Computed values

| Crystal | Symmetry | Theory | Result |
|---|---|---|---|
| ordered Hf$_{0.25}$Ti$_{0.75}$Mn$_2$ | P3m1 | DFT-r2SCAN | ρλ along the worst axis 42.3 ×10⁻¹⁶ Ω m² |
| Au$_2$AgCa$_3$ | P4/mmm | DFT-r2SCAN | ρλ along the worst axis 10.4 ×10⁻¹⁶ Ω m² |
| TaNbAuZn | Cmm2 | DFT-r2SCAN | ρλ along the worst axis 18.3 ×10⁻¹⁶ Ω m² |
| Bi$_2$GaIn$_8$ | Immm | DFT-r2SCAN | ρλ along the worst axis 17.0 ×10⁻¹⁶ Ω m² |
| ordered Ba$_{0.25}$Sr$_{0.75}$Pt$_2$ | R3m | DFT-r2SCAN | ρλ along the worst axis 16.8 ×10⁻¹⁶ Ω m² |
| Y$_8$As$_3$PS$_3$ | R-3m | DFT-r2SCAN | ρλ along the worst axis 29.5 ×10⁻¹⁶ Ω m² |
| Al$_8$ZnPd$_2$ | C2/m | DFT-r2SCAN | ρλ along the worst axis 22.6 ×10⁻¹⁶ Ω m² |
| ordered Sr$_{0.25}$Ca$_{0.75}$Ag | Pmm2 | DFT-r2SCAN | ρλ along the worst axis 23.1 ×10⁻¹⁶ Ω m² |
| VNb$_3$ | Cmcm | DFT-r2SCAN | ρλ along the worst axis 12.8 ×10⁻¹⁶ Ω m² |
| Tc$_4$LaGe$_2$ | Cmmm | DFT-r2SCAN | ρλ along the worst axis 75.3 ×10⁻¹⁶ Ω m² |
| CuRh$_6$Fe$_5$ | Cmmm | DFT-r2SCAN | ρλ along the worst axis 26.1 ×10⁻¹⁶ Ω m²; spin polarization of the current 95 % |
| CrTa$_3$ | Immm | DFT-r2SCAN | ρλ along the worst axis 11.8 ×10⁻¹⁶ Ω m² |